DFT results

At the RPBE on rescaled r2SCAN geometries level, O migration by the interstitial mechanism in Ru (P63/mmc) (remark: the same calculation in r2SCAN missed its lab check on diffusivities; reaching this path from the most stable site may cost more) shows a migration barrier for diffusion along [001] (without zero-point energy) of 0.99 eV and a migration barrier for diffusion along [001] (with zero-point energy from r2SCAN) of 0.96 eV.

According to r2SCAN+rVV10 on rescaled r2SCAN geometries, Heᵢ migration in CuAl₂ (I4/mcm) (remark: not checked against measurements) has a migration barrier for diffusion along [001] (without zero-point energy) of 0.64 eV and a migration barrier for diffusion along [001] (with zero-point energy from r2SCAN) of 0.62 eV.

According to r²SCAN, Hᵢ migration in MoP (P6̄m2) (remark: not checked against measurements) has a migration barrier for diffusion along [001] (without zero-point energy) of 1.44 eV and a migration barrier for diffusion along [001] (with zero-point energy) of 1.35 eV.

According to r2SCAN+rVV10 on rescaled r2SCAN geometries, Hᵢ migration in NbN (P6̄m2) (remark: not checked against measurements) has a migration barrier for diffusion along [001] (without zero-point energy) of 1.44 eV and a migration barrier for diffusion along [001] (with zero-point energy from r2SCAN) of 1.35 eV.

According to RPBE on rescaled r2SCAN geometries, Oᵢ migration in Ti₂N (P4₂/mnm) (remark: not checked against measurements) has a migration barrier for diffusion along [001] (without zero-point energy) of 0.43 eV and a migration barrier for diffusion along [001] (with zero-point energy from r2SCAN) of 0.42 eV.